Calculated properties

When the elementary step Al(CH$_3$CH(CH$_2$)CH$_3$)Cl* → AlCl* + CH$_3$CH(CH$_2$)CH$_3$* over γ-TiAl(110) with Al termination is calculated with rev-vdW-DF2 (remark: this method puts whole depositions too far uphill), the reaction energy (each species adsorbed separately) is 0.39 eV.